Computed values

crystal & symmetry & theory & lowest Γ-point phonon frequency excluding acoustic modes (imaginary reported as negative) [cm-1] \\
\hline
CuGeAsS & R3m & PBEsol & 61.70 \\
CdNiF4 & Cmmm & PET-OMat-S (machine-learned potential) & 27.44 \\